RPBE//r2SCAN+rVV10 predicts that the reaction HfCp2Me2 → Hf(C5H5)Me2* + C5H5* (HfCp2Me2 = bis(cyclopentadienyl)dimethylhafnium) on bare TiSi$_2$ (C54) (001) (supercell area of 1.57 nm²) (remark: r2SCAN+rVV10 missed its lab check on barriers; a lower, reacted state exists; other bonds change too; the saddle may be that of another motion; the slab has a lower form) has an activation barrier (from the adsorbed state) of 1.00 eV.